| formula | symmetry | case | method | remark | frequency of the lowest Γ-point optical mode (negative values denote imaginary frequencies) [cm-1] |
|---|---|---|---|---|---|
| RbKNaP | P63mc | - | PET-OMAD-S (machine-learned potential) | - | 52.71 |
| As$_2$EuMn$_2$ | P$\bar{3}$m1, no. 164 | - | DFT (r2SCAN) | not the ground state; doubtful | 94.10 |
| Sb$_2$V | I4/mcm, no. 140 | -1% biaxial strain in the (110) plane | PET-OMat-S (machine-learned potential) | - | 102.7 |
| As$_2$CaZn$_2$ | P$\bar{3}$m1, no. 164 | on the lattice of CaCd2As2 | DFT-PBEsol | - | 56.41 |